Calculated properties

We ran unimolecular rate theory on PBE0-D3(BJ) on gaseous Al(CH3CH(CH2)CH3)3 (at 10 Pa with 100 Pa N2 as the bath gas) (remark: the same calculation in ωB97M-V missed its lab check on main-group rates) and found that its log10 of the total one-step unimolecular decomposition rate in s⁻¹ (100 °C) is -0.9, its log10 of the total one-step unimolecular decomposition rate in s⁻¹ (200 °C) is 2.2, its log10 of the total one-step unimolecular decomposition rate in s⁻¹ (300 °C) is 4.3, its log10 of the total one-step unimolecular decomposition rate in s⁻¹ (400 °C) is 5.7 and its temperature at which the total one-step unimolecular decomposition rate reaches 0.01 s⁻¹ is 75 °C.

We ran rev-vdW-DF2 on the surface reaction Al(N(CH3)2)2Cl(ads) → Al(N(CH3)2)Cl(ads) + N(CH3)2(ads) on Al3Sc(111) with mixed Al/Sc termination (remark: this method puts whole depositions too far uphill) and found that its reaction energy (each species adsorbed separately) is 0.17 eV.

We ran r2SCAN ΔSCF on HSE06 geometries on an added F atom (bonded to 1 Si at 1.62 Å; 2.2 Å into the Si from the interface) at a regular Si-Si bond with added 2 F (charge 0; 0.6 Å into the Si from the interface) in a stack of atomistic model 3 of SiO2 on the (001) surface of silicon (remark: atoms' shifts narrowly missed their lab check; one small model of the interface; atoms move off their sites) and found that its core-level F 1s binding energy (from the valence band maximum of Si, calibrated to one measured line) is 685.57 eV.

When the gas-phase dissociative ionization e⁻ + SiMe3I → SiMe3 + I⁺ + 2 e⁻ is calculated with ωB97M-V//ωB97X-D3(BJ) (remark: not checked against measurements), the thermochemical threshold energy at 0 K is 13.86 eV.

When AlBr2Cl* on Al-terminated Al3Ti(110) is calculated with detailed balance with unit sticking on RPBE//rev-vdW-DF2 (remark: the same calculation in rev-vdW-DF2 missed its lab check on binding energies), the log10 of the desorption rate constant in s⁻¹ (200 °C) is 4.5, the log10 of the desorption rate constant in s⁻¹ (300 °C) is 6.7 and the log10 of the desorption rate constant in s⁻¹ (400 °C) is 8.1.

We ran PBEsol + Boltzmann transport with a constant mean free path on BiAuCa (space group F-43m, #216) (r2SCAN-relaxed structure) (remark: not checked against measurements; without dispersion, so weakly bound layers or chains may lie too far apart) and found that its transverse orbital magnetoresistance Δρ/ρ (averaged over three axes, with field times mean free path at 100 T nm) is 3.9 %, its transverse orbital magnetoresistance Δρ/ρ (averaged over three axes, with field times mean free path at 1000 T nm) is 160 %, its longitudinal orbital magnetoresistance Δρ/ρ (averaged over three axes, with field times mean free path at 100 T nm) is 3.9 % and its longitudinal orbital magnetoresistance Δρ/ρ (averaged over three axes, with field times mean free path at 1000 T nm) is 95 %.

We ran r2SCAN on r2SCAN+rVV10 geometries on a Mg atom (bonded to 6 C, and to O of the surface) of intact adsorbed MgCp2 on Ru(0001)-(2×2) with 0.25 ML of O in hcp sites (coverage 0.99 × 10¹⁴ cm⁻²) (remark: partly dissociated, with a bond stretched by over 18%) and found that its Bader charge of Mg (ground state) is 1.65 e, its Bader charge of Mg (with the core hole, counting its charge) is 1.96 e and its adsorbate's gain of Bader electrons with the core hole (which overstates the charge transfer) is 0.65.

We ran ωB97M-V/C-PCM//B3LYP-D4 on the aqueous reaction of water with the SiGe model cluster Si(GeH3)F2-GeH3 that breaks the Si–Ge bond (+3 explicit H2O, pure H2O, associative) (remark: this method missed its lab check; the change with temperature is unreliable; ωB97M-V's barriers for Ge and SiGe are far above those from measured etch rates) and found that its log10 of the Eyring rate per bond in s⁻¹ (80 °C, in pure water) is 0.0 and its log10 of the Eyring rate per bond in s⁻¹ (160 °C, in pure water) is 0.9.

When an O atom (bonded to 2 In and 1 Ga; to 2 In, 1 Ga and 1 Zn without the defect; 3.24 Å from the defect) at an O vacancy (charge +2; the missing O was bonded to 1 In and 3 Zn; nearest metals Zn at 1.9 Å, Zn at 2.1 Å, In at 2.6 Å, Zn at 2.9 Å and Ga at 3.3 Å) in melt-quenched amorphous InGaZnO4 (quench rate 270 K/ps) is calculated with r2SCAN (remark: such values missed their lab check; a learned potential made the glass; includes a lasting rearrangement of the glass), the quadrupole coupling C_Q of ¹⁷O is 2.91 MHz and the field-gradient asymmetry η is 0.44.

When the aqueous cleavage of the Si-O bond of Si(OSiH3)2(CH3)-OSiH3 (a cluster model of a low-k organosilicate) by water (helped by H2PO4⁻) (3 added explicit waters, c(etchant) = 1 mol/L, along the associative path) is calculated with ωB97M-V/SMD//B3LYP-D4 (remark: this method missed its lab check), the electronic energy of the product complex relative to the separated reactants is -31.8 kJ/mol.

When a neutral In atom interacting with a neutral Ir atom in vacuum (pair energy minus the sum of the isolated-atom energies, lowest state found) is calculated with scalar-relativistic ωB97M-V (remark: not checked against measurements), the interaction energy (0.9 Å apart) is 463.1 eV and the interaction energy (1 Å apart) is 292.2 eV.

We ran RPBE on the twin boundary on (33-64) in WC-type TaN (remark: not checked against measurements; a lower structure may exist) and found that its grain boundary energy is 2.975 J/m².

When the second intermediate in the aqueous cleavage of the Si-Si bond of SiH2(OH)-Si(OH)3 (a cluster model of silicon) by OH⁻ (3 further explicit waters, etchant at 1 mol/L, associative path; at this point: with the bond broken and a new group on the center) is calculated with ωB97M-V/SMD//B3LYP-D4, the intrinsic atomic orbital charge on the central Si is 1.35 e and the intrinsic atomic orbital charge on the leaving Si is 0.97 e.

When an O atom (bonded to 2 In and 2 Zn; 3.74 Å from the defect) at an O vacancy holding one H (charge +1; as H on metal; the missing O was bonded to 3 In and 1 Zn; nearest metals Zn at 2.2 Å, In at 2.2 Å, In at 2.3 Å, In at 2.3 Å and Zn at 3.4 Å) in a-In-Zn-O (cation ratio In:Zn = 2:1) is calculated with r2SCAN (remark: not checked against measurements; a learned potential made the glass; without the cell's charged background, about 0.2 eV higher per unit of positive charge; with the core hole its sign may differ), the initial-state O 1s binding-energy shift (relative to its element's mean in the defect-free film) is 0.03 eV and the initial-state O 1s binding-energy shift (relative to the same atom without the defect) is 0.08 eV.

We ran r2SCAN on Ca7Tl3N2 (space group Cmmm) (r2SCAN structure, axes c < a < b) and found that its ballistic conductance per area (across the (001) plane) is 0.401 ×10¹⁵ S/m², its ballistic conductance per area (across the (100) plane) is 0.253 ×10¹⁵ S/m², its ballistic conductance per area (across the (010) plane) is 0.131 ×10¹⁵ S/m², its ballistic conductance per area (across the (110) plane) is 0.254 ×10¹⁵ S/m², its ballistic conductance per area (across the (101) plane) is 0.399 ×10¹⁵ S/m² and its ballistic conductance per area (across the (011) plane) is 0.399 ×10¹⁵ S/m².

When Sn4RhLi (space group I4/mcm, #140) (r2SCAN-relaxed structure) is calculated with LAK, the product ρλ of resistivity and mean free path (constant mean free path, along a) is 59.7 ×10⁻¹⁶ Ω m², the product ρλ of resistivity and mean free path (constant mean free path, along c) is 19.1 ×10⁻¹⁶ Ω m² and the product ρλ of resistivity and mean free path (constant mean free path, from the conductivity's mean over directions) is 34.9 ×10⁻¹⁶ Ω m².

When a defect pair of interstitial H and Si-site Sn in alpha-quartz SiO2 (charge +1, C1 symmetry, local vibrational mode: the 2nd highest of 2, a bend or wag of H across its bond to O) is calculated with r2SCAN (remark: may lie within the host's longitudinal optical band), the harmonic wavenumber is 1244 cm-1.

We ran ωB97M-V//ωB97X-D3(BJ) on the gas-phase dissociative electron attachment e⁻ + SnCl2(OtBu) → SnCl(OtBu)⁻ + Cl (remark: not checked against measurements) and found that its thermochemical threshold energy at 0 K is 0.74 eV.

When C6H6 adsorbed on amorphous Si3N4 film surface with NH2 and NH site densities of 4.3 and 4.3 nm⁻², respectively (1.16 nm² surface unit cell, gas-phase pressure of 10 Pa) is calculated with transition-state theory on ωB97M-V//r2SCAN+rVV10 (remark: not checked against measurements; one patch of a glass that a learned potential made; the slab has a lower form), the log10 of the equilibrium fractional coverage by the intact molecule, ignoring reactions (250 °C) is -5.9.

We ran rev-vdW-DF2//r2SCAN+rVV10 on the etch step Br2(g) → Br (on 1 Ga) + Br (on 1 N) (Br2 breaking its Br-Br bond) on bare GaN(10-10) (0.99 nm² cell) (remark: not checked against measurements; a lower path may exist) and found that its activation barrier (from the adsorbed state) is 0.08 eV, its transition-state energy (relative to the separated reactants) is -1.21 eV and its reverse barrier is 0.67 eV.

We ran LAK on r2SCAN geometries on an In atom (neighbours O at 2.11, 2.12, 2.12, 2.14 and 2.33 Å; nearest metal In at 3.19 Å; 3.94 Å from the defect) at an O vacancy holding one H (charge 0; as H on metal; the missing O was bonded to 3 In; nearest metals In at 2.1 Å, In at 2.5 Å, In at 2.5 Å, In at 3.3 Å and In at 3.6 Å) in amorphous In2O3 (remark: a learned potential made the glass; it may ionize in a larger cell; this form is never the stable one in HSE06) and found that its net s spin on the atom (in its PAW sphere) is 0.000 electrons, its net p spin on the atom (in its PAW sphere) is 0.001 electrons and its net d spin on the atom (in its PAW sphere) is 0.005 electrons.

When wurtzite GaN with Ca on 16.7% of the cation sites and Ti on 16.7% of the cation sites ((0001) film at -2% biaxial strain, one quasi-random Ga32Ca8Ti8N48 cell) is calculated with r2SCAN+rVV10 (remark: not checked against measurements), the longitudinal sound speed along c at open circuit is 7.39 km/s.

We ran LC-ωPBE-D3(BJ)/SMD//B3LYP-D4 on Ge–Sn bond cleavage in Ge(OH)3-SnH3 (a cluster model of GeSn) by HF2⁻ in aqueous solution (3 added explicit waters, c(etchant) = 1 mol/L, along the associative path) (remark: this method missed its lab check) and found that its Gibbs energy barrier at 25 °C (largest rise from the reactants or any minimum reached first) is 130.7 kJ/mol and its log10 of the Eyring rate per bond in s⁻¹ (25 °C, 1 mol/L of etchant) is -10.1.

When tetrakis(ethylmethylamido)hafnium adsorbed on bare Mo(110) (1.12 nm² cell) is calculated with optB88-vdW//r2SCAN+rVV10 (remark: not checked against measurements; crowded by its periodic images), the molecular adsorption energy (negative if bound) is -3.23 eV.

We ran RPBE//r2SCAN+rVV10 on the etch step (*Ge)SiF3 + *Ge-F → *Ge + *Ge + SiF4(g) (SiF4 leaving, with a neighbour's F; once the site has reacted with 2 F2) on (100)-(2×1) Si0.5Ge0.5 with one F on each dimer atom (site with one Si atom initially bonded to three F (1.56, 1.59, 1.59 Å) and one Ge (2.36 Å), 1.22 nm² surface cell) (remark: r2SCAN+rVV10 missed its lab check on barriers; one random arrangement of the alloy) and found that its activation barrier is 0.48 eV and its reverse barrier (from the adsorbed products) is 1.84 eV.

We ran r2SCAN molecular dynamics on one impact of a neutral 25 eV He atom on bare W(100) (incident along the normal, on a line that passes 0.70 Å from W at the top and 1.57 Å from W 1.5 Å below the top, slab at 0 K, depths below the host's highest atom, negative above it) (remark: one trajectory, not a mean) and found that its depth of the projectile (at 0.4 fs) is -3.42 Å, its depth of the projectile (at 2.2 fs) is -2.77 Å, its depth of the projectile (at 4.1 fs) is -2.12 Å, its depth of the projectile (at 6 fs) is -1.47 Å, its depth of the projectile (at 8.1 fs) is -0.84 Å and its depth of the projectile (at 8.6 fs) is -0.75 Å.

We ran harmonic transition-state theory on r2SCAN+rVV10//rev-vdW-DF2 on the surface reaction CNH_ads → NH_ads + C_ads over Rh(111) (remark: the same calculation in rev-vdW-DF2 missed its lab check on barriers; the slab's lower magnetic state isn't used) and found that its log10 of the forward rate constant in s⁻¹ (200 °C) is -2.5, its log10 of the forward rate constant in s⁻¹ (300 °C) is 0.0, its log10 of the forward rate constant in s⁻¹ (400 °C) is 1.7 and its log10 of the backward rate constant in s⁻¹ (300 °C, per site at unit coverages) is -3.1.

We ran r2SCAN+rVV10 on Fe6 cluster adsorbed on graphene (lowest-energy 3D or upright configuration) and found that its shortest Fe-Fe distance within the cluster is 2.33 Å, its shortest distance to a surface C atom is 2.19 Å, its net Bader charge on the cluster is 0.99 e, its net Hirshfeld spin moment on the cluster is 18.6 μB and its adhesion energy against the free cluster frozen in this shape (positive if bound) is 1.34 eV.

We ran HSE06 (relaxed in HSE06) on O_i in a-In-Ga-Zn-O (In:Ga:Zn = 2:3:1) (at a site where it rests at charge 0 as a peroxide ion, with O bonded to Ga at 1.95 Å, In at 2.11 Å, and O bonded to Ga at 2.09 Å, In at 2.17 Å, In at 2.27 Å) (remark: a learned potential made the glass; not checked against measurements, and a related check on crystals missed; one site in one model; a lower form of another sort isn't counted) and found that its transition level below conduction band (0/-1) is 0.59 eV, its transition level below conduction band (-1/-2) is 1.81 eV, its transition level above valence band (0/-1) is 2.20 eV and its transition level above valence band (-1/-2) is 0.98 eV.

When substitutional La solute on the Ir site at a coherent (111) twin boundary in Ir (space group Fm-3m, #225) is calculated with r2SCAN (remark: not checked against measurements; the reference site may not be converged), the segregation energy (on the site nearest the fault plane, negative if bound) is -0.089 eV and the segregation energy (on the lowest site near the fault, negative if bound) is -0.226 eV.

When a Ga atom (bonded to 4 O; 3.78 Å from the defect) at an O vacancy holding two H (charge +2; as one H on metal and a hydroxyl; the missing O was bonded to 2 Ga and 1 Zn; nearest metals Ga at 1.8 Å, Ga at 1.9 Å, Zn at 2.3 Å, Zn at 2.7 Å and Zn at 3.6 Å) in amorphous Ga-Zn oxide (Ga:Zn = 1:2) is calculated with r2SCAN (remark: such values missed their lab check; a learned potential made the glass; the sign means little, as η is near 1), the quadrupole coupling C_Q of ⁷¹Ga is 13.7 MHz and the field-gradient asymmetry η is 0.97.

When dissociative electron ionisation of an isolated GeCl3(OAc) molecule into GeCl2(OAc)⁺, atomic chlorine and 2 outgoing electrons is calculated with ωB97M-V//ωB97X-D3(BJ) (remark: not checked against measurements), the thermochemical threshold energy at 0 K is 10.92 eV.